Ga5P2As2Sb (I-4m2, no. 119)
functional: TASK
remark: doubtful
electron effective mass m*: 0.21 m₀

BaSr2Pb3Se6 (C2/m)
functional: r2SCAN meta-GGA
electron effective mass m*: 0.25 m₀

Au3PSe4 (Pmn21)
functional: r2SCAN meta-GGA
electron effective mass m*: 0.43 m₀

CdMgSSe (P-4m2, no. 115)
functional: rev-vdW-DF2
electron effective mass m*: 0.16 m₀

CdAl4As4S (R3m)
functional: HSE06 hybrid DFT
electron effective mass m*: 0.34 m₀

AgZn2GaTe4 (I-42m, no. 121)
functional: GGA-PBEsol
electron effective mass m*: 0.06 m₀

BaSrLa4Cd2O10 (I422)
functional: GGA-PBEsol
remark: doubtful
electron effective mass m*: 0.52 m₀

SrSbPO6 (P312, no. 149)
functional: GGA-PBEsol
electron effective mass m*: 0.46 m₀

HfSn3S3Se5 (P3m1)
functional: LDA (VWN)
electron effective mass m*: 0.43 m₀

Li2ZnPbO4 (I-42m, no. 121)
functional: GGA-PBEsol
electron effective mass m*: 0.24 m₀

Sn2Ge3SeTe4 (R3m, no. 160)
functional: r2SCAN meta-GGA
electron effective mass m*: 0.31 m₀

MgCdGe2P4 (I-4, no. 82)
functional: r2SCAN meta-GGA
remark: doubtful
electron effective mass m*: 0.39 m₀

Na2H2ClF3 (Pm, no. 6)
functional: GGA-PBEsol
electron effective mass m*: 0.54 m₀

HgZnSi2P4 (I-4, no. 82)
functional: GGA-PBEsol
remark: doubtful
electron effective mass m*: 0.30 m₀

Rb2PbCl6 (P-3m1)
functional: HISS+SOC
electron effective mass m*: 0.64 m₀

SnGeSi2O8 (C2/m, no. 12)
functional: r2SCAN meta-GGA
electron effective mass m*: 0.32 m₀